Computed values

Am4AsP3 (space group Pm-3m, cubic) was studied in HSE06, where its DOS near EF (about ±0.2 eV) equals 0.842 states/eV per atom, its DOS spin polarization near EF equals 96.39 % and its largest atomic spin magnetic moment equals 5.995 μ_B. Within SevenNet-l3i5 (machine-learned potential), Pt5Cu (space group Amm2) is found to have a polycrystalline shear modulus in the Voigt-Reuss-Hill approximation of 41.72 GPa, a VRH Young's modulus of 117.2 GPa, a ΔE relative to Cmmm of 37.19 meV/atom, a Poisson's ratio (Voigt–Reuss–Hill average) of 0.405, a polycrystalline longitudinal sound velocity of 3.728 km s⁻¹ and a polycrystalline transverse sound velocity of 1.487 km s⁻¹. Within r2SCAN, Pt3Te2 (space group R32, rhombohedral) ((11-20) biaxial strain, ε = +1.5%) is found to have a c-axis lattice parameter of 8.199 Å, a density of 12.93 g/cm^3, an average nearest-neighbor distance of 2.652 Å, a smallest first-neighbour distance of tellurium of 2.651 Å, a first-shell Te bond distance (max.) of 2.739 Å and a lattice strain perpendicular to the (11-20) planes of -1.489 %. Na3NiO2 (space group P42/mnm, tetragonal) was studied in mBEEF, where its magnetic moment per atom equals 0.2 μB per atom.